First-principles data

[PET-MAD-S 1.6 (machine-learned potential)] Au3Cu5Sn8 [P2/m]: bulk modulus = 83 GPa
[r²SCAN] CuSn3O4 [Pmm2], neutral O vacancy defect (VO) (next to 2 Cu and 2 Sn), 32-atom cell, chemical potentials of the pure elements (remark: doubtful: it includes the strain energy of another functional's geometry): formation energy = 2.4 eV
[PBEsol] wurtzite BAs [P63mc], neutral B vacancy, 36-atom cell (remark: doubtful): net spin moment of the cell = 0.258 μB, largest spin moment on one atom = 0.050 μB
[PET-MAD-S 1.6 (machine-learned potential)] ordered Cs0.5K0.5F [P4/mmm]: volume = 24 Å³ per atom
[PET-OMAD-S (machine-learned potential)] ordered Ge0.5Si3.5C [Cm]: formation energy = 0.1 eV per atom
[LDA] C54 TiGe2 [Fddd], (100) surface, 7.4 Å film: mean distance to the nearest neighbour = 2.521 Å, distance between the film's outermost nuclei = 6.192 Å, shortest distance between two atoms = 2.499 Å
[PBE+D3(BJ)] Bi2Sb2Se3Te3 [Cm], atomically thin sheet, layer number N = 1: calculated smallest direct gap = 1.057 eV
[WC] YVO4 [I41/amd], Ti substituting for vanadium (Ti_V), 1/6 substitution (remark: doubtful: it includes the strain energy of another functional's geometry): substitution energy = 1.3 eV